Crystal & Symmetry & Case & Theory & Result \\
\hline
Fe3AlSiGe & P4/mmm & - & DFT (PBEsol) & density of states within about 0.4 eV of the Fermi level 0.695 states/eV per atom \\
CrRh2In & I4/mmm & - & DFT (PBEsol) & density of states within about 0.4 eV of the Fermi level 0.899 states/eV per atom; largest spin moment on one atom 2.464 μB; magnetocrystalline anisotropy (positive for an easy axis) -0.185 meV/atom; magnetocrystalline anisotropy per volume (positive for an easy axis) -2.023 MJ/m³; orbital moment of the most magnetic element -0.012 μB \\
Sn13C & I-4m2 & - & TASK & density of states within about 0.4 eV of the Fermi level 0.156 states/eV per atom \\
V2RhAuNi8 & P-4m2 & - & MVS & density of states within about 0.4 eV of the Fermi level 1.042 states/eV per atom \\
W2VSnSe8 & P3m1 & - & DFT (LDA) & density of states within about 0.4 eV of the Fermi level 0.543 states/eV per atom; spin polarisation near the Fermi level 11.41 %; largest spin moment on one atom 0.800 μB \\
V15Cr & Cmmm & - & r²SCAN-L & density of states within about 0.4 eV of the Fermi level 1.584 states/eV per atom \\
FeSnPb2O6 & R3 & - & r²SCAN+rVV10 & density of states within about 0.4 eV of the Fermi level 0.214 states/eV per atom; spin polarisation near the Fermi level 98.81 %; largest spin moment on one atom 3.458 μB \\
ScTiHf2Pd12 & I4/mmm & -0.5% uniaxial strain along [100] & DFT (PBEsol) & density of states within about 0.4 eV of the Fermi level 0.181 states/eV per atom; energy relative to the unstrained cell 0.308 meV/atom; uniaxial stress, positive in tension -1.335 GPa \\